Computed values

amorphous HfO$_2$ film surface with an areal OH density of 6.7/nm², HfCl4 adsorbed on a full inhibitor layer of dichlorodimethylsilane (bound by SiMe2Cl2 + H* → SiC2H6Cl* + HCl; 3.3 per nm²), surface cell area 1.19 nm² / transition-state theory on ωB97M-V//r2SCAN+rVV10 (remark: not checked against measurements; one patch of a glass that a learned potential made; with estimated vibrations) / Arrhenius activation energy of molecular desorption at 250 °C 0.80 eV / log10(k$_{des}$/s⁻¹) for molecular desorption at 150 °C 8.7 / log10(k$_{des}$/s⁻¹) for molecular desorption at 250 °C 10.5 / log10(k$_{des}$/s⁻¹) for molecular desorption at 350 °C 11.8